thermal ALD of Ir on Ir(211) from Ir(CH2CHCH2)(CO)3, then H2O, doses: 10 Pa for 2 s then 100 Pa for 10 s, with 5 s purges by a mean-field microkinetic model on r2SCAN+rVV10//rev-vdW-DF2 (worse than guessing on published processes) (remark: this model missed its lab check; every site acts as a step edge in the model; the precursor already loosens a ligand as it lands; the model has no sink for the precursor's carbon, so any that stays limits growth; no growth of Ir, with solid C favoured; that may be false, as this functional puts deposition too far uphill; a gap in growth may be false, as a full layer can jam in the model) → net Ir growth per cycle (200 °C) 0.0078 atoms/nm²
one Al atom on free-standing monolayer 1H-MoS2 with one S vacancy in the upper face by r2SCAN+rVV10 (remark: not checked against measurements; assumes that the spin changes freely) → barrier to pass through the sheet from where it lands (from above) 4.17 eV, barrier to pass through the sheet from where it lands (from below) 3.59 eV
reduced-density amorphous InGaZnO₄ (ρ = 5.24 g cm⁻³), Ga atom (neighbours O at 1.81, 1.82 and 1.82 Å; H at 1.72 Å; nearest metal Ga at 3.22 Å; 1.72 Å from the defect) at an O vacancy holding two H (charge +2; as one H on metal and a hydroxyl; the missing O was bonded to 2 Ga and 2 Zn; nearest metals Ga at 1.8 Å, Ga at 1.9 Å, Zn at 2.6 Å, Zn at 3.4 Å and Zn at 3.6 Å) by DFT (r2SCAN) (remark: such values missed their lab check; a learned potential made the glass; includes a lasting rearrangement of the glass) → quadrupole coupling C_Q of ⁷¹Ga 21.3 MHz, field-gradient asymmetry η 0.84
a-In–Ga–Zn–O with cation ratio In:Ga:Zn = 1:3:6, O atom (bonded to 1 In and 3 Zn; 3.52 Å from the defect) at interstitial H (charge +1; as a hydroxyl; nearest metals Ga at 2.4 Å, Zn at 2.4 Å, Ga at 2.6 Å, In at 2.9 Å and Ga at 3.1 Å) by HSE06 on r2SCAN geometries (remark: such values missed their lab check; a learned potential made the glass) → quadrupole coupling C_Q of ¹⁷O 1.60 MHz
SiH3(NMe2) adsorbed on bare C54-TiSi2(001), molecular adsorption, coverage 0.64 nm⁻² by optB88-vdW (remark: the slab relaxes otherwise than in r2SCAN+rVV10; the thin slab distorts; the surface is metastable, as it has a lower form) → shortest bond from adsorbate H to surface Ti 1.82 Å
the reaction CC(O)O* → CO2* + C* on Rh(211) by RPBE//rev-vdW-DF2 (remark: not checked against measurements) → reaction energy (each species adsorbed separately) -0.03 eV
gaseous P(CF3)2, name: bis(trifluoromethyl)phosphorus by ωB97M-V//ωB97X-D3(BJ) (remark: not checked against measurements) → vertical ionization energy 10.57 eV, adiabatic ionization energy (the cation is rearranged) 8.44 eV, vertical electron affinity 2.56 eV, adiabatic electron affinity 2.84 eV, anion vertical detachment energy 3.06 eV
a free-standing (01-11) film of 6 cation layers cut from hexagonal (P-3m1) La2O3, indexed on a 3.9 × 3.9 × 6.1 Å cell, 2×1 cell, with 5 H2O taken up on each face per 55 Å² cell by r2SCAN+rVV10 (remark: not checked against measurements; sensitive to the arrangement of H; the k-mesh can miss a band edge) → electron affinity (from the bulk band edge, mean of both faces) 1.63 eV
glassy Ta₂O₅, reaction Ta-O + NH3 → Ta-NH2 + H-O of one molecule with one Ta-O bond, bond selected as typical, Ta–O distance 2.07 Å, first shell of 6 O for the attacked Ta and 3 Ta for the leaving O, Ta–O–Ta angles involving the bond 106°, 106° by transition-state theory on r2SCAN+rVV10 (remark: not checked against measurements; a learned potential made the glass; other bonds change too; the search is unsure in glasses with a metal; rough, as the saddle's unstable mode wasn't resolved; the attacked bond doesn't fully break; a higher saddle may lie on the way; no tunnelling or back reaction) → log10 of the rate per bond in s⁻¹ (in equilibrium with the gas at 1 bar, 400 °C) -8.9, log10 of the rate per bond in s⁻¹ (in equilibrium with the gas at 1 bar, 900 °C) -3.2
Ru(EtCp)2 adsorbed on chlorinated monoclinic HfO2(-111), with 2.3 terminal Cl and 6.9 bridging Cl per nm², coverage 0.76 per nm², intact by r2SCAN+rVV10 → shortest nonbonded distance from adsorbate H to surface Cl 2.65 Å
clean (110) surface of tungsten, surface W atom (bonded to 10 W, and to Cl and Al of the adsorbate; 0.1 Å above the adsorbate-free surface's top heavy atom) beside reacted AlMe2Cl (split into C2H6Al (on W) and Cl (on W)), adsorbed at a surface density of 0.88 × 10¹⁴ per cm² by r2SCAN on r2SCAN+rVV10 geometries (remark: other products may be lower) → Bader charge of W (ground state) 0.07 e, Bader charge of W (with the core hole, counting its charge) -0.55 e
2-atom Rh cluster on TiN(111), with a full layer of O in the places of the next N, and H on one O in three, putative global minimum, unreacted with the surface by RPBE (remark: the same calculation in r2SCAN+rVV10 missed its lab check; rests on an intact structure that is metastable against reacting with the surface; an idealized termination) → binding energy per atom against isolated adatoms (positive if bound) 0.61 eV, energy to detach one atom as an isolated adatom 1.21 eV, energy per atom relative to the bulk metal 3.27 eV, binding energy per atom against free atoms (positive if bound) 1.71 eV